Computed values

We ran DFT (PBEsol) on FeCoPt2B2 (Fmm2) and found that its formation enthalpy is -0.07 eV per atom.